First-principles data

According to DFT-HSE06, Mo on Pb's site in Pb2ZrTiO6 (R3m) (on the 3a site with 9 O neighbours at a mean 2.77 Å) (remark: this charge state isn't settled) has a displacement of Mo from the lattice site in charge state +1 of 1.02 Å.